Q: What does vdW-DF2 give for HI adsorbed on the clean Ru(0001) surface (coverage 0.99 per nm², reacted: split into I (on Ru) and H (on Ru), 1 I-H bond opened) (remark: the same calculation in r2SCAN+rVV10 missed its lab check; other products may be lower)?
A: The reactive chemisorption energy, gas-phase reference (negative = exothermic) is -2.40 eV.

Q: What does r²SCAN+rVV10 give for NH2 on 4H-SiC(0001) terminated by one H atom per surface Si atom (coverage 1.02 per nm², reacted: NH3 (with H from the surface, on Si)) (remark: not checked against measurements; electrons probably enter the slab's conduction band, so it's sensitive to the cell and method; other products may be lower)?
A: The reactive chemisorption energy, gas-phase reference (negative = exothermic) is -1.29 eV.

Q: What does rev-vdW-DF2 give for HCl adsorbed on the clean Pd(111) surface (coverage 0.95 per nm², reacted: split into Cl (on Pd) and H (on Pd), 1 Cl-H bond opened) (remark: the same calculation in r2SCAN+rVV10 missed its lab check)?
A: The reactive chemisorption energy, gas-phase reference (negative = exothermic) is -1.46 eV.

Q: What does rev-vdW-DF2 give for F2 on θ-TaN(0001) capped by one full layer of NH standing in for the next N layer (coverage 1.12 per nm², reacted: split into 2 × F (on Ta), 1 F-F bond opened) (remark: not checked against measurements; an idealized termination)?
A: The reactive chemisorption energy, gas-phase reference (negative = exothermic) is -6.65 eV.

Q: What does r²SCAN+rVV10 give for Zr(NMe2)4 adsorbed on Si(100)-(2×1), with one OH and one H on each dimer, and every OH on the same side of the row (coverage 0.85 per nm², reacted: ZrC8H25N4 (with H from the surface, on O)) (remark: not checked against measurements; other products may be lower)?
A: The reactive chemisorption energy, gas-phase reference (negative = exothermic) is -2.77 eV.

Task: estimate the rev-vdW-DF2//r²SCAN+rVV10 result for trimethylindium (TMI) on pristine GaN(10-10) (coverage 1.01 per nm², reacted: split into InCH3 (on Ga and N), CH3 (on N) and CH3 (on Ga), 2 In-C bonds opened) (remark: not checked against measurements; other products may be lower).
Answer: reactive chemisorption energy, gas-phase reference (negative = exothermic) -3.32 eV

Task: estimate the r²SCAN+rVV10 result for atomic F on mono-H-terminated Ge(111) (coverage 0.80 per nm², reacted: HF (with H from the surface, unbound)) (remark: not checked against measurements; other products may be lower).
Answer: reactive chemisorption energy, gas-phase reference (negative = exothermic) -3.01 eV

Q: What does vdW-DF2 give for (benzene)(1,3-cyclohexadiene)ruthenium adsorbed on W(110), with half a layer of O in threefold hollows (2×1) (coverage 0.88 per nm², reacted: split into RuC6H8 (on O and W) and C6H6 (unbound), 6 Ru-C bonds opened) (remark: not checked against measurements; other products may be lower)?
A: The reactive chemisorption energy, gas-phase reference (negative = exothermic) is -2.51 eV.

Q: What does r²SCAN+rVV10 give for MeSO3H adsorbed on hydroxylated monoclinic ZrO2(-111), with 4.5 bridging OH per nm² (coverage 0.75 per nm², reacted: split into CH3SO3 (on Zr) and H (on O), 1 O-H bond opened) (remark: not checked against measurements; other products may be lower)?
A: The reactive chemisorption energy, gas-phase reference (negative = exothermic) is -2.82 eV.

Task: estimate the r²SCAN+rVV10 result for TiBr4 adsorbed on Ir(111), with a quarter layer of O in fcc hollows (2×2) (coverage 0.98 per nm², reacted: split into TiBr3 (on Ir and O) and Br (on Ir), 1 Br-Ti bond opened) (remark: not checked against measurements; other products may be lower).
Answer: reactive chemisorption energy, gas-phase reference (negative = exothermic) -3.56 eV

Q: What does rev-vdW-DF2//r²SCAN+rVV10 give for (benzene)(1,3-cyclohexadiene)ruthenium adsorbed on Si0.5Ge0.5(100)-(2×1), with one H on each dimer atom (coverage 0.82 per nm², reacted: RuC12H15 (with H from the surface, on Si), 3 Ru-C bonds opened) (remark: not checked against measurements; one random arrangement of the alloy; other products may be lower)?
A: The reactive chemisorption energy, gas-phase reference (negative = exothermic) is -0.52 eV.

Task: estimate the r²SCAN+rVV10 result for EtSH adsorbed on bare NiSi(010), in the setting Pnma, whose b is the shortest axis (coverage 0.89 per nm², reacted: split into C2H5S (on Si) and H (on Si), 1 S-H bond opened) (remark: not checked against measurements; the thin slab distorts; the surface is metastable, as it has a lower form; other products may be lower).
Answer: reactive chemisorption energy, gas-phase reference (negative = exothermic) -2.36 eV

Task: estimate the r²SCAN+rVV10 result for SiMe2(NMe2)2 adsorbed on TiN(111), with a full layer of O in the places of the next N, and H on one O in three (coverage 1.08 per nm², reacted: SiC6H19N2 (with H from the surface, unbound)) (remark: not checked against measurements; an idealized termination; other products may be lower).
Answer: reactive chemisorption energy, gas-phase reference (negative = exothermic) -1.27 eV

Q: What does ωB97M-V//r²SCAN+rVV10 give for AlEt3 adsorbed on bare β-Ga2O3(010) (coverage 0.73 per nm², reacted: split into AlC4H10 (on Ga and O) and C2H5 (on Ga), 1 Al-C bond opened) (remark: not checked against measurements; counts from the monomer, though the vapour can be largely dimers; the surface is metastable, as it has a lower form; other products may be lower)?
A: The reactive chemisorption energy, gas-phase reference (negative = exothermic) is -5.28 eV.

Task: estimate the r²SCAN+rVV10 result for HBr on monoclinic HfO2(001) after fluorination to 7.6 bridging F per square nanometre (coverage 0.95 per nm², reacted: split into Br (on Hf) and H (on O), 1 Br-H bond opened) (remark: not checked against measurements; one of several forms of this termination; the surface is metastable, as it has a lower form; other products may be lower).
Answer: reactive chemisorption energy, gas-phase reference (negative = exothermic) -1.44 eV

Q: What does r²SCAN+rVV10 give for InMe3 adsorbed on bare β-Si3N4(0001) (coverage 0.67 per nm², reacted: split into In (on N) and 3 × CH3 (on Si), 3 In-C bonds opened) (remark: not checked against measurements; the surface is metastable, as it has a lower form; other products may be lower)?
A: The reactive chemisorption energy, gas-phase reference (negative = exothermic) is -7.34 eV.

Task: estimate the HSE06-D3//r²SCAN+rVV10 result for acetic acid adsorbed on hydroxylated hexagonal La2O3(0001), with 10.0 OH per nm² (coverage 0.83 per nm², reacted: split into C2H3O2 (on La) and H (on O), 1 O-H bond opened) (remark: not checked against measurements; one of several forms of this termination; the surface is metastable, as it has a lower form; other products may be lower).
Answer: reactive chemisorption energy, gas-phase reference (negative = exothermic) -1.98 eV

Q: What does vdW-DF2 give for SiMe3F adsorbed on bare RuAl(110) (coverage 1.00 per nm², reacted: split into SiC2H6F (on Ru) and CH3 (on Ru), 1 Si-C bond opened) (remark: the same calculation in r2SCAN+rVV10 missed its lab check; other products may be lower)?
A: The reactive chemisorption energy, gas-phase reference (negative = exothermic) is 0.09 eV.

Q: What does r²SCAN+rVV10 give for clean alpha-phase Al2O3(0001) substrate after HfCl4 adsorption (coverage 0.73 per nm², reacted: split into HfCl3 (on Al and O) and Cl (on Al), 1 Hf-Cl bond opened) (remark: not checked against measurements; other products may be lower)?
A: The reactive chemisorption energy, gas-phase reference (negative = exothermic) is -4.51 eV.

Task: estimate the rev-vdW-DF2//r²SCAN+rVV10 result for SiHMe3 adsorbed on bare bixbyite In2O3(111) (coverage 0.56 per nm², reacted: split into SiC3H9 (on O) and H (on O), 1 Si-H bond opened) (remark: not checked against measurements; electrons probably enter the slab's conduction band, so it's sensitive to the cell and method; other products may be lower).
Answer: reactive chemisorption energy, gas-phase reference (negative = exothermic) -3.41 eV

Q: What does r²SCAN+rVV10 give for Ga2Cl6 adsorbed on the clean Cu(111) surface (coverage 1.14 per nm², reacted: split into Ga2Cl3 (on Cu) and 3 × Cl (on Cu), 4 Ga-Cl bonds opened) (remark: this method missed its lab check; other products may be lower)?
A: The reactive chemisorption energy, gas-phase reference (negative = exothermic) is -3.65 eV.

Q: What does vdW-DF2 give for H2O adsorbed on the clean Ti(0001) surface (coverage 0.84 per nm², reacted: split into O (on Ti) and 2 × H (on Ti), 2 O-H bonds opened) (remark: the same calculation in r2SCAN+rVV10 missed its lab check; other products may be lower)?
A: The reactive chemisorption energy, gas-phase reference (negative = exothermic) is -5.72 eV.

Task: estimate the RPBE-D3//r²SCAN+rVV10 result for Hf(NEtMe)4 adsorbed on amorphous InGaZnO4 with 6.9 OH per nm² (coverage 0.43 per nm², reacted: HfC12H33N4 (with H from the surface, on Ga and O)) (remark: not checked against measurements; one small patch, and a learned potential made the glass; the surface is metastable, as it has a lower form; other products may be lower).
Answer: reactive chemisorption energy, gas-phase reference (negative = exothermic) -3.47 eV

Q: What does HSE06-D3//r²SCAN+rVV10 give for H2O adsorbate on a clean AlN(10-10) substrate (coverage 1.08 per nm², reacted: split into OH (on Al) and H (on N), 1 O-H bond opened) (remark: not checked against measurements)?
A: The reactive chemisorption energy, gas-phase reference (negative = exothermic) is -3.12 eV.